Simulation summary

ordered Sr0.5Ca0.5S0.5Se0.5 in R3m, rhombohedral by DFT-PBEsol (remark: without LO-TO splitting) => top zone-centre optical mode 234 1/cm
Al8NP7 in P-4m2, tetragonal by PET-OMat-S (machine-learned potential) (remark: without LO-TO splitting) => top zone-centre optical mode 521 1/cm